Simulation summary

Sr₂HIO₆ [P1] by r2SCAN shifted to the HSE06 gap -> lowest photon energy with direct absorption coefficient α_dir ≥ 1 μm⁻¹ 4.84 eV, calculated optical absorption onset relative to Eg 0.43 eV, lowest photon energy with direct absorption coefficient α_dir ≥ 10 μm⁻¹ 5.52 eV, α_dir(589 nm) 0.00 per μm, ideal solar cell efficiency for a 0.5 μm thick absorber with direct absorption only 0.0 %
GdAuZn₂ [Cmcm] by DFT (r2SCAN) -> calculated band-gap energy 0.00 eV